Computed values

1. amorphous InGaZnO4 (a-InGaZnO4), O atom (bonded to 1 In and 3 Ga; to 1 In and 2 Ga without the defect; 2.83 Å from the defect) at interstitial H (charge -1; as a hydroxyl; nearest metals Ga at 2.5 Å, In at 2.7 Å, In at 2.9 Å, In at 2.9 Å and Zn at 3.0 Å): HSE06 on r2SCAN geometries (remark: such values missed their lab check; a learned potential made the glass; it may ionize in a larger cell; metals trap two of the electrons, and in HSE06 such forms are almost never as stable as charge +1; includes a lasting rearrangement of the glass) electric quadrupole coupling constant C_Q of the O-17 nucleus -3.20 MHz